UPtGe (P$\bar{6}$2m, No. 189)
functional: DFT (r2SCAN)
net spin moment: 0.98 μ_B/atom

CsNpAgS$_{3}$ (Cmcm, No. 63), +3.6% biaxial strain in the (001) plane
functional: DFT (LDA)
net spin moment: 0.50 μ_B/atom

FeAg$_{3}$ (Pm$\bar{3}$m, No. 221)
functional: r2SCAN+rVV10
remark: not the ground state
net spin moment: 0.78 μ_B/atom

CuV$_{3}$O$_{8}$ (C2/m, No. 12), -1% biaxial strain in the (010) plane
functional: hybrid DFT (HSE06)
remark: doubtful: the result may have an error that comes from the set-up or the analysis
net spin moment: 0.00 μ_B/atom

Ba2CaRuSe6 (I4/m)
functional: hybrid DFT (HSE06)
net spin moment: 0.00 μ_B/atom

BaCaMn4As4 (Pm)
functional: hybrid DFT (HSE06)
remark: doubtful: the result may have an error that comes from the set-up or the analysis
net spin moment: 0.01 μ_B/atom

TaNbMn$_{2}$Cr$_{2}$ (Imm2, No. 44)
functional: DFT-PBEsol
net spin moment: 0.25 μ_B/atom

Al$_{2}$Co$_{5}$Ni (I4/mmm, No. 139), on the lattice of Fe2Co5Ni
functional: DFT-PBEsol
net spin moment: 0.79 μ_B/atom

CuCo$_{2}$Sn$_{2}$ (Pmma, No. 51)
functional: WC
net spin moment: 0.09 μ_B/atom

HfNiAgAl (F$\bar{4}$3m, No. 216), on the lattice of TiNiAgAl
functional: DFT-PBEsol
net spin moment: 0.00 μ_B/atom

VMoCl$_{6}$ (R$\bar{3}$, No. 148)
functional: DFT (LDA)
net spin moment: 0.29 μ_B/atom

VMo$_{3}$S$_{7}$Se (P3m1, No. 156)
functional: HSE06+D3(BJ)
net spin moment: 0.08 μ_B/atom